According to r²SCAN, L12 MnNi3 (Pm-3m) (-1% uniaxial strain along [001]) has a frequency of the lowest Γ-point optical mode (negative values denote imaginary frequencies) of 214.5 cm-1.